Simulation summary

[r2SCAN+rVV10] freestanding (10-10)-oriented α-Al2O3 (corundum structure, R-3c) film 12 cation layers thick, orientation given for a 4.8 × 4.8 × 13.0 Å bulk cell, each surface carrying 3 adsorbed NH3 per 62 Å² (remark: not checked against measurements): mean cation Bader charge in cation layer 1 (counted from the surface, mean of both faces) = 2.49 e, mean cation Bader charge in cation layer 2 (counted from the surface, mean of both faces) = 2.51 e, mean cation Bader charge in cation layer 3 (counted from the surface, mean of both faces) = 2.52 e, mean cation Bader charge in cation layer 4 (counted from the surface, mean of both faces) = 2.52 e, mean cation Bader charge in cation layer 5 (counted from the surface, mean of both faces) = 2.52 e, mean cation Bader charge in cation layer 6 (counted from the surface, mean of both faces) = 2.52 e
[DLPNO-CCSD(T)/CBS//B3LYP-D4 plus ωB97M-V/SMD solvation] aqueous cleavage of the Si-C bond of Si(OH)3-C≡CH (a cluster model of a low-k film, as made or after a plasma) by F⁻, associative pathway, 3 additional explicit waters, etchant concentration 1 mol/L (remark: this method missed its lab check; the change with temperature is unreliable; B3LYP-D4 and ωB97M-V disagree, so the saddle may be misplaced): log10 of the Eyring rate per bond in s⁻¹ (80 °C, 1 mol/L of etchant) = 3.2
[r2SCAN on r2SCAN+rVV10 geometries] bare Pt(111), O atom (in C9H9O3Ru; bonded to C; O-C 1.17 Å; one of 2 alike) of the adsorbed product of the step Ru(dmbd)(CO)3 → C9H9O3Ru* + H* (Ru(dmbd)(CO)3 dissociates at a C-H bond of one of the diene's methyls; dmbd = 2,3-dimethylbutadiene), coverage 0.94 per nm² (remark: the program warned about the relaxation's electronic state; the product may have lower forms): Bader charge of O (ground state) = -1.14 e, Bader charge of O (with the core hole, counting its charge) = -0.74 e, adsorbate's gain of Bader electrons with the core hole (which overstates the charge transfer) = 0.84, range of the initial-state O 1s shifts over the like atoms (highest less lowest) = 0.10 eV
[PBEsol on r2SCAN geometries] Ta4N3 (I4/mmm), interstitial Cu, an ordered alloy (remark: not checked against measurements): solution energy (against bulk Cu) = 3.19 eV
[harmonic transition-state theory on rev-vdW-DF2] reaction Mo(N(CH3)2)4(NH2)* → Mo(N(CH3)2)3(NH2)* + N(CH3)2* on Mo/N-terminated β-Mo2N(001) (remark: this method missed its lab check on barriers): log10 of the forward rate constant in s⁻¹ (200 °C) = 11.0, log10 of the forward rate constant in s⁻¹ (300 °C) = 11.3, log10 of the forward rate constant in s⁻¹ (400 °C) = 11.5, log10 of the backward rate constant in s⁻¹ (300 °C, per site at unit coverages) = 1.2
[collision-limit rate theory on ωB97M-V//ωB97X-D3(BJ)] vapor-phase ligand metathesis of ZrCl4 with BH3 giving ZrHCl3 and BH2Cl (remark: not checked against measurements; no saddle was found, and the real rate may be far lower): log10 of an upper bound on the reaction probability per collision (100 °C, high-pressure limit) = -12.2, log10 of an upper bound on the reaction probability per collision (200 °C, high-pressure limit) = -9.3, log10 of an upper bound on the reaction probability per collision (300 °C, high-pressure limit) = -7.4, log10 of an upper bound on the reaction probability per collision (400 °C, high-pressure limit) = -6.1
[r2SCAN meta-GGA] amorphous InGaZnO4 with a low mass density of 4.75 g cm⁻³, Zn atom (bonded to 4 O at 1.92 to 2.07 Å), melt-quench model no. 8, without defects (remark: such values missed their lab check; a learned potential made the glass): quadrupole coupling C_Q of ⁶⁷Zn = 22.4 MHz, field-gradient asymmetry η = 0.64
[RPBE ΔSCF on r2SCAN+rVV10 geometries] pristine Cu(111), N atom (in FN; bonded to F, and to 3 Cu of the surface) of reacted NF3 (split into FN (on Cu) and 2 × F (on Cu)), coverage = 1.14/nm2 (remark: its lab check passed, but had no case like this; other products may be lower): core-level N 1s binding energy (from the Fermi level, calibrated to one measured line) = 397.99 eV
[LC-ωPBE-D3(BJ)/SMD//B3LYP-D4 with no outer waters] [Cr(H2O)6]^3+ + C6H5N3 <=> [Cr(C6H5N3)(H2O)5]^3+ + H2O (aqueous), ligand, in any protonation state: benzotriazole (remark: the same calculation in ωB97M-V/SMD missed its lab check; the method's mean absolute error on like measurements is 8.8 log units): log10 of the binding constant at 25 °C = 2.7
[a collision-limit estimate on PBE0-D3(BJ)] gas-phase reaction Sn(OAc)2 → Sn(OAc) + OAc (remark: not checked against measurements): log10 of an upper bound on the high-pressure rate constant in s⁻¹ (200 °C) = -22.9, log10 of an upper bound on the high-pressure rate constant in s⁻¹ (300 °C) = -15.5, log10 of an upper bound on the high-pressure rate constant in s⁻¹ (400 °C) = -10.3
[r2SCAN+rVV10] ordered InAs0.25P0.75 (P-43m), Cu_i defect, ordered phase of the alloy: Bader charge of the Cu atom (defect charge +1) = 0.32 e
[PBE0-D3(BJ)] gaseous RuBr (remark: spin-orbit coupling is treated only roughly): Ru-Br distance (centre to ligand) = 2.391 Å, intrinsic atomic orbital charge on the central Ru = 0.48 e, Bader charge on the central Ru = 0.51 e
[r2SCAN-D4//ωB97X-D3(BJ)] gas-phase reaction e + WF5 → WF4 + F⁺ + 2e (remark: not checked against measurements): thermochemical threshold energy at 0 K = 22.40 eV
[scalar-relativistic MP2] neutral S atom interacting with a neutral La atom in vacuum, energies in the center-of-mass system, classical scattering by the repulsive branch of the lowest state identified (remark: not checked against measurements): momentum-transfer cross section (at 100 eV) = 4.68 Å², momentum-transfer cross section (at 300 eV) = 2.80 Å², momentum-transfer cross section (at 1000 eV) = 1.36 Å²
[PBE0-D3(BJ)] gas-phase reaction SbH2(SH) → SbH + H2S (remark: not checked against measurements; the products need a change of spin): activation enthalpy at 298 K (one step) = 163.5 kJ/mol, activation entropy at 298 K and 1 bar (one step) = 4 J/(mol K)
[r2SCAN on HSE06 geometries] antiferrodistortive SrTiO3, Mg_Ti defect, charge -1, spin 1/2, about C1 symmetry, nucleus: O with 1 Ti at 1.95 Å, 1 Mg at 2.10 Å and 2 Sr at 2.57 to 2.61 Å, with the most spin (remark: this charge is never the stable one; some of the distortion may be the host's own; in a test radical the isotropic part was over 25% off the all-electron value): isotropic ¹⁷O hyperfine coupling a = -59.9 MHz, axial ¹⁷O hyperfine coupling b (A∥ = a + 2b) = -70.1 MHz
[r2SCAN-D4//ωB97X-D3(BJ)] gas-phase reaction CH3C(O)OH + SiF(OSiH3)3 → HF + Si(OSiH3)3(OC(O)(CH3)), second reactant: a molecular model of a fluoride; surface modeled: silica (remark: not checked against measurements): reaction enthalpy at 298 K = 40.7 kJ/mol
[GGA-PBEsol] Al on W's site in a stack of monoclinic HfO2(010) between W(110) electrodes with 5.6 more O per nm², outermost electrode layer at interface 1, site coordinated by 1 O + 10 W, 9.4×10¹³ cm⁻² (remark: one site in one model; not checked against measurements): formation energy at the electrode's Fermi level (against fcc Al and bcc W) = -0.67 eV
[HSE06 hybrid DFT] rutile SnO2 (P42/mnm), Mg_Sn defect, charge 0, spin 1, about C2v symmetry, nucleus: Sn with 6 O at 2.03 to 2.08 Å, 3.58 Å from the atom with the most spin, mean of 4 alike (remark: the isotropic part lacks core polarization): isotropic ¹¹⁹Sn hyperfine coupling a = 10.8 MHz, axial ¹¹⁹Sn hyperfine coupling b (A∥ = a + 2b) = -0.64 MHz
[RPBE-D3//r2SCAN+rVV10] TiCl4 on pristine cubic (bixbyite) In2O3(111), molecular adsorbate, areal density 0.56 nm⁻² (remark: not checked against measurements; partly dissociated, with a bond stretched by over 18%; at best metastable, as a reacted form is lower in r2SCAN+rVV10; a bond of the surface opens): adsorption energy (negative if bound) = -1.86 eV
[ωB97M-V//ωB97X-D3(BJ)] the gas-phase reaction C6H5NH2 + Si(CH3)(OSiH3)3 → CH4 + Si(OSiH3)3(NHC6H5), second reactant: a molecular model of a methyl; surface modeled: a low-k organosilicate (remark: not checked against measurements): activation enthalpy at 298 K (from separated reactants, singlet path) = 199.0 kJ/mol
[r2SCAN molecular dynamics] bare Al(110) surface, recoil ejection of Al from the surface, primary knock-on atom: outermost Al with 7 Al–Al bonds to the surface, 4.102 eV along the outward normal, 0.90 nm² simulation cell, 0 K, one trajectory: rise of the Al (at 9.73 fs) = 0.52 Å, rise of the Al (at 20.57 fs) = 1.05 Å, rise of the Al (at 30.44 fs) = 1.50 Å, rise of the Al (at 43.45 fs) = 2.04 Å, rise of the Al (at 58.16 fs) = 2.57 Å, rise of the Al (at 72.36 fs) = 3.01 Å
[r2SCAN+rVV10] amorphous Si3N4 with areal densities of 4.3 × 10¹⁴ NH2/cm² and 4.3 × 10¹⁴ NH/cm², C atom (bonded to 3 H and O; one of 4 alike) of intact adsorbed Hf(OMe)4, coverage = 0.86/nm2 (remark: one small patch, and a learned potential made the glass; the surface is metastable, as it has a lower form): shortest bond length C-H = 1.09 Å, longest bond length C-H = 1.10 Å, bond length C-O = 1.41 Å, height above the adsorbate-free surface's top heavy atom = 0.5 Å
[ωB97M-V//ωB97X-D3(BJ)] dissociative electron attachment to gas-phase PO(OH)2 giving P(OH)2⁻ (a weakly bound complex of fragments) + O (remark: not checked against measurements; a ground state's spin is unsure): thermochemical threshold energy at 0 K = 4.82 eV